According to the RPA on formation and cohesion (on r2SCAN's orbitals), rhombohedral SiP [R3m, #160] has a RPA energy of formation ΔEf of -0.17 eV per atom and an E_coh (RPA) of 4.08 eV per atom. As measured, SiP (Cmc21) has a formation enthalpy of -15 kcal/mol.
According to the RPA on formation and cohesion (on r2SCAN's orbitals), CaCo2H6 [P6/mmm] (remark: from ferromagnetic hcp Co) has a RPA energy of formation ΔEf of -0.13 eV per atom.
According to the RPA on formation and cohesion (on r2SCAN's orbitals), InTi4N3 [P63/mmc] (remark: from fcc In and hcp Ti) has a RPA energy of formation ΔEf of -1.45 eV per atom.
At the the RPA on formation and cohesion (on r2SCAN's orbitals) level, B2 FeCo [Pm-3m] (remark: from ferromagnetic hcp Co) shows a RPA energy of formation ΔEf of -0.122 eV per atom.
According to the RPA on formation and cohesion (on r2SCAN's orbitals), monoclinic Ba₃Ca₂Si₂N₆ [C2/c, #15] has a RPA energy of formation ΔEf of -1.14 eV per atom and an E_coh (RPA) of 4.68 eV per atom.
According to the RPA on formation and cohesion (on r2SCAN's orbitals), rhombohedral Y₆MoO₁₂ [R3̄, #148] has a RPA energy of formation ΔEf of -3.55 eV per atom and an E_coh (RPA) of 6.79 eV per atom.
According to the RPA on formation and cohesion (on r2SCAN's orbitals), hexagonal Ti₂CS [P6₃/mmc, #194] (remark: from hcp Ti) has a RPA energy of formation ΔEf of -1.37 eV per atom.
According to the RPA on formation and cohesion (on r2SCAN's orbitals), TiV2 [P6/mmm] (remark: from hcp Ti) has a RPA energy of formation ΔEf of 0.13 eV per atom.
According to the RPA on formation and cohesion (on r2SCAN's orbitals), orthorhombic LaIn₅ [Cmmm, #65] (remark: from fcc In) has a RPA energy of formation ΔEf of -0.31 eV per atom.
According to the RPA on formation and cohesion (on r2SCAN's orbitals), rock-salt BaO has a RPA energy of formation ΔEf of -2.81 eV per atom and an E_coh (RPA) of 4.93 eV per atom. In the lab, it shows a formation enthalpy of -554 kJ/mol (298 K) and a cohesive energy of 5.09 eV per atom.
According to the RPA on formation and cohesion (on r2SCAN's orbitals), trigonal Ir₃Zn₂Si [P3̄m1, #164] has a RPA energy of formation ΔEf of -0.42 eV per atom and an E_coh (RPA) of 5.15 eV per atom.